DFT (LDA) gives TaWS4 in #187 (biaxially strained by +2% in the (0001) plane) a near-Fermi-level density of states (DOS, window half-width ≈ 0.2 eV) of 0.402 states/eV per atom.
DFT (PBEsol) gives Zr2TiSe6 in #164 a near-Fermi-level density of states (DOS, window half-width ≈ 0.2 eV) of 0.483 states/eV per atom.